Formula, System, Method, Remark, Isotropic ¹¹⁵In hyperfine coupling [MHz], Principal ¹¹⁵In hyperfine value (smallest in size) [MHz], Principal ¹¹⁵In hyperfine value (middle in size) [MHz], Principal ¹¹⁵In hyperfine value (largest in size) [MHz]
amorphous oxide of In and Ga in the atomic ratio 1:2, "In atom (neighbours O at 2.12, 2.13, 2.18, 2.21, 2.29 and 2.39 Å; nearest metal Ga at 3.25 Å; 4.34 Å from the defect) at interstitial H (charge 0; as H on metal; nearest metals Ga at 2.1 Å, Ga at 2.5 Å, In at 2.5 Å, Ga at 2.6 Å and Ga at 3.1 Å)", HSE06 on r2SCAN geometries, a learned potential made the glass; this method's Ga and In couplings were 30 to 70% too small in two measured radicals; the isotropic part lacks core polarization; this form is never the stable one in HSE06, 26.0, 23.4, 23.8, 30.7
amorphous In-Ga-Zn oxide (In:Ga:Zn = 1:3:2), "In atom (neighbours O at 2.06, 2.09, 2.22, 2.36 and 2.42 Å; nearest metal Zn at 2.93 Å; 2.07 Å from the defect) with the most spin in its sphere at an O vacancy (charge +1; the missing O was bonded to 2 In, 1 Ga and 1 Zn; nearest metals In at 2.1 Å, Zn at 2.2 Å, In at 2.4 Å, Ga at 3.0 Å and Zn at 3.1 Å)", r2SCAN, not checked against measurements; a learned potential made the glass; this method's Ga and In couplings were 30 to 70% too small in two measured radicals; the isotropic part lacks core polarization; this form is never the stable one in HSE06, 2425, 2370, 2375, 2530
amorphous oxide of In and Ga in the atomic ratio 1:5, "In atom (neighbours O at 2.09, 2.12, 2.18, 2.23 and 2.28 Å; nearest metal Ga at 3.13 Å; 6.49 Å from the defect) at an O vacancy holding one H (charge 0; as H on metal; the missing O was bonded to 3 Ga; nearest metals Ga at 1.7 Å, Ga at 1.8 Å, Ga at 2.2 Å, Ga at 3.4 Å and Ga at 3.5 Å)", r2SCAN, not checked against measurements; a learned potential made the glass; it may ionize in a larger cell; this method's Ga and In couplings were 30 to 70% too small in two measured radicals; the isotropic part lacks core polarization; this form is never the stable one in HSE06, 210, 209, 209, 212
"amorphous multicomponent oxide with In, Ga and Zn cations in a mole ratio of 1:4:1", "In atom (neighbours O at 2.08, 2.10, 2.12, 2.18, 2.21 and 2.51 Å; nearest metal Ga at 2.80 Å; 2.24 Å from the defect) at an O vacancy (charge +1; the missing O was bonded to 1 In and 2 Ga; nearest metals Ga at 1.5 Å, Ga at 1.8 Å, In at 2.2 Å, Ga at 3.4 Å and In at 3.4 Å)", HSE06 on r2SCAN geometries, not checked against measurements; a learned potential made the glass; this method's Ga and In couplings were 30 to 70% too small in two measured radicals; the isotropic part lacks core polarization; this form is never the stable one in HSE06, -38.9, -37.1, -39.0, -40.4